DFT results

compound	space group	system	method	result	experiment
niggliite (PtSn)	-	(11-20) face	DFT-PBEsol	surface energy γ 1.24 J/m^2	-
Ni2SnTi	No. 123	-	DFT-r2SCAN	shear modulus 44 GPa; modulus of elasticity in tension 120 GPa	-
Ru2Sc10Sn5	No. 8	-	DFT-r2SCAN	formation energy -0.65 eV atom⁻¹	-
(001) Mn2N9Ni2Th5 surface	No. 71	-	DFT-r2SCAN	r2SCAN-calculated energy of nondissociative adsorption of H2 -0.08 eV	-
C3Pt2Ti4	No. 166	-	DFT-r2SCAN	crystallographic density Dx 9.42 g/cc; formation energy with respect to competing phases 71 meV atom⁻¹; cohesive energy Ec 6.78 eV atom⁻¹; DOS at EF 0.34 per eV per atom	-
ordered In0.5Al0.5N	No. 1	-	DFT-HSE06	calculated Eg 2.32 eV	In0.5Al0.5N (alloy, wurtzite, P63mc): optical gap 2.56 eV (film, sputtered on sapphire, degenerate n-type 10^20-10^21 cm-3, Burstein-Moss shifted)
N2PoTh2	No. 139	-	DFT-r2SCAN	V/N 22.9 A^3/atom	-
Cd7Mg24PS31Tl	No. 160	-	r2SCANh	formation energy -1.40 eV atom⁻¹	-
Mo3SbSe5	No. 8	-	r2SCAN+rVV10	bulk modulus B 58 GPa	-
Li2CaS2	P-3m1	-	G₀W₀@r2SCAN	calculated QP gap at the G0W0 level 5.48 eV	-
YGaC	Cmcm	-	DFT-r2SCAN	formation energy -0.45 eV atom⁻¹	-
Cu2Si2Zr	No. 139	-	DFT-r2SCAN	calculated Eg 0.00 eV	-
AlO3Tm perovskite	-	-	DFT-r2SCAN	bulk modulus B 221 GPa	-
CaGa6La2	No. 191	-	DFT-r2SCAN	total magnetic moment per atom 0.00 μB/atom	-
Ni6SbSn	No. 187	-	DFT-r2SCAN	V/N 12.5 A^3/atom	-
AgHf5Sn3	No. 193	-	DFT-r2SCAN	crystallographic density Dx 11.91 g/cc; formation energy with respect to competing phases 28 meV atom⁻¹; cohesive energy Ec 5.30 eV atom⁻¹; DOS at EF 0.62 per eV per atom	-